{"formula": "Eu-doped antipolar orthorhombic Pbca ZrO2 with 6.25% Eu on the cation sites and 1.56% charge-compensating O vacancies on the O sites", "case": "σ = 0, single SQS configuration, Zr30Eu2O63", "xc": "r²SCAN+rVV10", "effective number of nearest neighbors of Eu": 6.4, "mean bond length at Eu sites [Å]": 2.306, "effective number of nearest neighbors of Zr": 6.7, "mean bond length at Zr sites [Å]": 2.148, "effective number of nearest neighbors of O": 3.4, "mean bond length at O sites [Å]": 2.151}